With PET-OMAD-S (machine-learned potential), we obtain for MoN [P63/mmc, #194] (-2% biaxial strain in the (0001) plane) a ΔE vs. the undeformed cell of 15.29 meV atom⁻¹ and a mean in-plane stress σ∥ (positive = tensile) of -12.99 GPa.